GAM predicts that orthorhombic BaMg$_{2}$O$_{3}$ (Immm, no. 71) has a theoretical smallest direct gap of 3.353 eV.

GW (G₀W₀@r2SCAN) predicts that ScSeF (C2/m) (+1.5% biaxial strain in the (001) plane) has a theoretical smallest direct gap of 3.370 eV.

M06-SX predicts that orthorhombic InAlAsSb (Pmm2, no. 25) (at 2 GPa) has a theoretical smallest direct gap of 1.028 eV.

DFT-HSE06 gives orthorhombic ordered In$_{0.8}$Al$_{0.2}$N (Imm2, no. 44) (uniaxial [010] strain of -1.2%) a theoretical smallest direct gap of 1.122 eV, an energy relative to the unstrained cell of 1.256 meV/atom and a uniaxial stress, positive in tension of -2.352 GPa.